rVV10 predicts that monoclinic C2H6Hg2O6S2 (C2/c) (at 4.5 GPa) (remark: doubtful) has a directionally averaged hole effective mass (harmonic mean) of 1.657 m_0.
DFT (PBEsol) predicts that hexagonal Al4SiC4 has a directionally averaged hole effective mass (harmonic mean) of 1.065 m_0.
LAK gives rhombohedral RbK4AuAs2 (R-3m) (remark: doubtful) a directionally averaged hole effective mass (harmonic mean) of 0.983 m_0.
vdW-DF gives rhombohedral LiScHf2O6 (R3) (on the lattice of LiScPb2O6) (remark: doubtful) a directionally averaged hole effective mass (harmonic mean) of 3.238 m_0.